Simulation summary

At the PBEsol level, the S_Cl defect in Cl2 Cu1 O2 Sr2 (I4/mmm) (1 in 10) shows a ΔE_sub of 2.26 eV. According to PBEsol, the Cr_Si defect in BC8 Si (1 in 64) has a ΔE_sub of 1.46 eV. According to r2SCAN, the In_Sn defect in La4 Sb2 Sn1 (I4̄2d) (1 in 4) has a ΔE_sub of 0.87 eV. According to r2SCAN, Ge substituting for W in wolframite-type MgWO4 (P2/c) (1 in 8) (remark: doubtful: two programs disagree under PBEsol) has a ΔE_sub of 6.76 eV. According to HSE06, S substituting for O (site 2 of 3) in BaNbP2O8 (C2/m) (1 in 24) has a ΔE_sub of 2.84 eV. At the LDA level, the As_S defect (site 1 of 3) in wurtzite-stannite Cu₂ZnGeS₄ (Pmn2₁) (1 in 16) (remark: doubtful: it includes the strain energy of another functional's geometry) shows a ΔE_sub of 1.67 eV. According to BEEF-vdW, the Ti_Zr defect in Cu4 Mg3 Zr1 (R3̄m) (1 in 4) (remark: doubtful: it includes the strain energy of another functional's geometry) has a ΔE_sub of 0.32 eV. At the r2SCAN level, the Ge_P defect in Ag2 Cu1 P1 Se4 (I4̄) (1 in 5) shows a ΔE_sub of -0.49 eV. According to GAM, the Ag_Au defect in As2 Au3 Cs1 Rb2 (R3̄m) (1 in 12) has a ΔE_sub of 0.40 eV. At the PBEsol level, the Au_Mo defect in gamma-MoC (P6̄m2) (1 in 18) shows a ΔE_sub of 5.00 eV. According to r2SCAN+SOC, Os substituting for Ru in Ta2Ru (P-3m1) (1 in 12) (remark: doubtful: it includes the strain energy of another functional's geometry) has a ΔE_sub of -0.13 eV. According to PBEsol, the Ga_Zn defect (site 2 of 3) in Ca5 Zn3 (Fmmm) (1 in 12) has a ΔE_sub of -0.48 eV.